Calculated properties

r²SCAN+rVV10 run on C18H32CdN6O6S2 (space group P-1, #2) finished: field gradient Vzz (Cd) = 8.32 ×10²¹ V/m², field gradient's asymmetry (Cd) = 0.91, field gradient Vzz (S) = 0.34 ×10²¹ V/m², field gradient's asymmetry (S) = 0.46, quadrupole coupling size (S) = 0.579 MHz, highest NQR line (S) = 0.299 MHz
r2SCAN run on Sr2Cu2Al (space group C2/c) finished: interband ε2 (3 eV) = 4.5, interband ε2 (5 eV) = 4.5
r2SCAN run on Hg4CsI (space group F-43m, #216) finished: electron density of states mass = 0.085 m_e, effective density of conduction states at 300 K = 6.2e+17 per cm³, distance to the next conduction band = 1.72 eV, hole mass = 0.93 m_e, hole density of states mass = 6.3 m_e, effective density of valence states at 300 K = 3.9e+20 per cm³
r2SCAN run on VCo2Ge (space group Fm-3m, #225) finished: interband ε2 (0.5 eV) = 17, interband ε2 (0.75 eV) = 14, interband ε2 (1 eV) = 13, interband ε2 (1.25 eV) = 11, interband ε2 (1.5 eV) = 11, interband ε2 (2 eV) = 13